Formula	Symmetry	Theory	Result
Li4SeO5	C2/c	r2SCAN + SOC	spin-splitting energy ΔE (VB) 0.00 meV; valence-band linear Rashba/Dresselhaus spin-splitting coefficient 0.00 eV Å; energy separation of the spin-split conduction bands 0.00 meV; spin-splitting coefficient α for conduction electrons 0.00 eV Å
CsTlMgBr6	P312	r2SCAN + SOC	spin-splitting energy ΔE (VB) 5 meV; energy separation of the spin-split conduction bands 0.00 meV; spin-splitting coefficient α for conduction electrons 0.06 eV Å
CsK2AsF6	P21/c	r2SCAN + SOC	spin-splitting energy ΔE (VB) 0.00 meV; valence-band linear Rashba/Dresselhaus spin-splitting coefficient 0.00 eV Å; energy separation of the spin-split conduction bands 0.00 meV; spin-splitting coefficient α for conduction electrons 0.00 eV Å
BaHfN2	I-42d	r2SCAN + SOC	spin-splitting energy ΔE (VB) 0.00 meV; energy separation of the spin-split conduction bands 24 meV
Li2Mg2(SO4)3	Pbcn	r2SCAN + SOC	spin-splitting energy ΔE (VB) 0.00 meV; valence-band linear Rashba/Dresselhaus spin-splitting coefficient 0.00 eV Å; energy separation of the spin-split conduction bands 0.00 meV; spin-splitting coefficient α for conduction electrons 0.00 eV Å
K5OBrCl2	Immm	r2SCAN + SOC	spin-splitting energy ΔE (VB) 0.00 meV; valence-band linear Rashba/Dresselhaus spin-splitting coefficient 0.00 eV Å; energy separation of the spin-split conduction bands 0.00 meV; spin-splitting coefficient α for conduction electrons 0.00 eV Å
Nb2Ru3Sn2	R3m	r2SCAN + SOC	spin-splitting energy ΔE (VB) 16 meV; valence-band linear Rashba/Dresselhaus spin-splitting coefficient 0.24 eV Å; energy separation of the spin-split conduction bands 0.00 meV
TaICl3	Immm	r2SCAN + SOC	spin-splitting energy ΔE (VB) 0.00 meV; valence-band linear Rashba/Dresselhaus spin-splitting coefficient 0.00 eV Å; energy separation of the spin-split conduction bands 0.00 meV; spin-splitting coefficient α for conduction electrons 0.00 eV Å
ZrMo2O8	P-3m1	r2SCAN + SOC	spin-splitting energy ΔE (VB) 0.00 meV; valence-band linear Rashba/Dresselhaus spin-splitting coefficient 0.00 eV Å; energy separation of the spin-split conduction bands 0.00 meV; spin-splitting coefficient α for conduction electrons 0.00 eV Å
CaPdGeO5	C2/c	r2SCAN + SOC	spin-splitting energy ΔE (VB) 0.00 meV; valence-band linear Rashba/Dresselhaus spin-splitting coefficient 0.00 eV Å; energy separation of the spin-split conduction bands 0.00 meV; spin-splitting coefficient α for conduction electrons 0.00 eV Å
RaHI	P4/nmm	r2SCAN + SOC	spin-splitting energy ΔE (VB) 0.00 meV; valence-band linear Rashba/Dresselhaus spin-splitting coefficient 0.00 eV Å; energy separation of the spin-split conduction bands 0.00 meV; spin-splitting coefficient α for conduction electrons 0.00 eV Å
RbK2Cu3Sb2	R-3m	r2SCAN + SOC	spin-splitting energy ΔE (VB) 0.00 meV; valence-band linear Rashba/Dresselhaus spin-splitting coefficient 0.00 eV Å; energy separation of the spin-split conduction bands 0.00 meV; spin-splitting coefficient α for conduction electrons 0.00 eV Å
C7H13Cl2N3O2	P21	r2SCAN + SOC	spin-splitting energy ΔE (VB) 1 meV; energy separation of the spin-split conduction bands 0.00 meV
C32H26O8	P-1	r2SCAN + SOC	spin-splitting energy ΔE (VB) 0.00 meV; valence-band linear Rashba/Dresselhaus spin-splitting coefficient 0.00 eV Å; energy separation of the spin-split conduction bands 0.00 meV; spin-splitting coefficient α for conduction electrons 0.00 eV Å
Cs2HI	R-3m	r2SCAN + SOC	spin-splitting energy ΔE (VB) 0.00 meV; valence-band linear Rashba/Dresselhaus spin-splitting coefficient 0.00 eV Å; energy separation of the spin-split conduction bands 0.00 meV; spin-splitting coefficient α for conduction electrons 0.00 eV Å
C16H8Cl2Cu2N4O2	P-1	r2SCAN + SOC	spin-splitting energy ΔE (VB) 0.00 meV; valence-band linear Rashba/Dresselhaus spin-splitting coefficient 0.00 eV Å; energy separation of the spin-split conduction bands 0.00 meV; spin-splitting coefficient α for conduction electrons 0.00 eV Å
C12H6N4O2S	P-1	r2SCAN + SOC	spin-splitting energy ΔE (VB) 0.00 meV; valence-band linear Rashba/Dresselhaus spin-splitting coefficient 0.00 eV Å; energy separation of the spin-split conduction bands 0.00 meV; spin-splitting coefficient α for conduction electrons 0.00 eV Å
PN2H	P212121	r2SCAN + SOC	spin-splitting energy ΔE (VB) 0.00 meV; energy separation of the spin-split conduction bands 0.00 meV
C2H4ONF	P-1	r2SCAN + SOC	spin-splitting energy ΔE (VB) 0.00 meV; valence-band linear Rashba/Dresselhaus spin-splitting coefficient 0.00 eV Å; energy separation of the spin-split conduction bands 0.00 meV; spin-splitting coefficient α for conduction electrons 0.00 eV Å
AgBi2CuO2S2	P-4m2	r2SCAN + SOC	spin-splitting energy ΔE (VB) 9 meV; energy separation of the spin-split conduction bands 0.00 meV
C16H12N2S4	P-1	r2SCAN + SOC	spin-splitting energy ΔE (VB) 0.00 meV; valence-band linear Rashba/Dresselhaus spin-splitting coefficient 0.00 eV Å; energy separation of the spin-split conduction bands 0.00 meV; spin-splitting coefficient α for conduction electrons 0.00 eV Å
La2Zr2O7	Cmc21	r2SCAN + SOC	spin-splitting energy ΔE (VB) 4 meV; energy separation of the spin-split conduction bands 0.00 meV; spin-splitting coefficient α for conduction electrons 0.07 eV Å
C24H16Au2N8Pt	P-1	r2SCAN + SOC	spin-splitting energy ΔE (VB) 0.00 meV; valence-band linear Rashba/Dresselhaus spin-splitting coefficient 0.00 eV Å; energy separation of the spin-split conduction bands 0.00 meV; spin-splitting coefficient α for conduction electrons 0.00 eV Å
C3H10Br3NSn	P21	r2SCAN + SOC	spin-splitting energy ΔE (VB) 19 meV; valence-band linear Rashba/Dresselhaus spin-splitting coefficient 0.24 eV Å; energy separation of the spin-split conduction bands 130 meV; spin-splitting coefficient α for conduction electrons 1.0 eV Å
AgGa5Te8	C2	r2SCAN + SOC	spin-splitting energy ΔE (VB) 1 meV; valence-band linear Rashba/Dresselhaus spin-splitting coefficient 0.21 eV Å; energy separation of the spin-split conduction bands 3 meV; spin-splitting coefficient α for conduction electrons 0.40 eV Å
C18H28Cl4N4O10S2Zn	P-1	r2SCAN + SOC	spin-splitting energy ΔE (VB) 0.00 meV; valence-band linear Rashba/Dresselhaus spin-splitting coefficient 0.00 eV Å; energy separation of the spin-split conduction bands 0.00 meV; spin-splitting coefficient α for conduction electrons 0.00 eV Å
C5H5ClN2	P21/c	r2SCAN + SOC	spin-splitting energy ΔE (VB) 0.00 meV; valence-band linear Rashba/Dresselhaus spin-splitting coefficient 0.00 eV Å; energy separation of the spin-split conduction bands 0.00 meV; spin-splitting coefficient α for conduction electrons 0.00 eV Å
SiOF2	Pnna	r2SCAN + SOC	spin-splitting energy ΔE (VB) 0.00 meV; valence-band linear Rashba/Dresselhaus spin-splitting coefficient 0.00 eV Å; energy separation of the spin-split conduction bands 0.00 meV; spin-splitting coefficient α for conduction electrons 0.00 eV Å
RbBeScO3	P21/m	r2SCAN + SOC	spin-splitting energy ΔE (VB) 0.00 meV; valence-band linear Rashba/Dresselhaus spin-splitting coefficient 0.00 eV Å; energy separation of the spin-split conduction bands 0.00 meV; spin-splitting coefficient α for conduction electrons 0.00 eV Å
Na2BeGeS4	I-4	r2SCAN + SOC	spin-splitting energy ΔE (VB) 0.00 meV; energy separation of the spin-split conduction bands 0.00 meV
C10H10ClNO3	P-1	r2SCAN + SOC	spin-splitting energy ΔE (VB) 0.00 meV; valence-band linear Rashba/Dresselhaus spin-splitting coefficient 0.00 eV Å; energy separation of the spin-split conduction bands 0.00 meV; spin-splitting coefficient α for conduction electrons 0.00 eV Å
C22H15NOS	P-1	r2SCAN + SOC	spin-splitting energy ΔE (VB) 0.00 meV; valence-band linear Rashba/Dresselhaus spin-splitting coefficient 0.00 eV Å; energy separation of the spin-split conduction bands 0.00 meV; spin-splitting coefficient α for conduction electrons 0.00 eV Å